## Cs4AuHCl2 [P2/m], O substituting for Cl (site 1 of 2), 1 in 8
r2SCAN meta-GGA results
lattice constant a: 8.504 Å
lattice constant b: 4.872 Å
lattice constant c: 8.557 Å
mean distance from the doped site to its 6 nearest neighbours: 3.279 Å
change in volume per atom: -1.680 %

## SrAsO3 [C2/m]
r2SCAN meta-GGA results
formation energy: -2.1 eV/atom

## In3GaAs2Sb2 [C2/m], (100) surface, 20.1 Å film
r2SCAN meta-GGA results
work function: 4.3 eV

## rhombohedral AlSiTe [R-3m]
LDA+SOC results
hole mass (harmonic mean over directions): 0.268 m_e

## monoclinic ZrF₄ [P2₁/c], (001) surface plane, 11.5 Å film
HSE06 hybrid DFT results
theoretical smallest direct gap: 7.083 eV

## SrYO2I [I4mm]
MACE-MPA-0+D3(BJ) (machine-learned potential) results
elastic constant C11: 109.5 GPa
elastic constant C12: 21.30 GPa
elastic constant C13: 23.26 GPa
elastic constant C33: 50.23 GPa
elastic constant C44: -1.81 GPa

## hexagonal CaCu₂Al [P6₃/mmc]
mBEEF results
remark: doubtful
density of states within about 0.4 eV of the Fermi level: 0.440 states/eV per atom

## monoclinic RbCaVI₄Cl₂ [C2]
r2SCAN meta-GGA results
mean distance from Cl to its nearest neighbour: 2.389 Å
mean distance from I to its nearest neighbour: 2.807 Å

## heterogenite-3R (HCoO₂), (10-10) surface plane, 5.8 Å film
r2SCAN meta-GGA results
work function: 5.9 eV

## HfWRuC [P-6m2], Cr substituting for W, 1 in 8
WC results
density of states within about 0.4 eV of the Fermi level: 0.583 states/eV per atom

## WMoSeTe3 [P3m1], Sb substituting for W (next to 6 Se), 12.5% Sb
rVV10 results
theoretical widest gap near the Fermi level: 0.215 eV
theoretical gap between filled and empty levels: 0.000 eV

## monoclinic ordered Sn₀.₅Ge₀.₅Se [P2₁/c]
B3LYP results
theoretical widest gap near the Fermi level: 1.842 eV
theoretical gap between filled and empty levels: 1.842 eV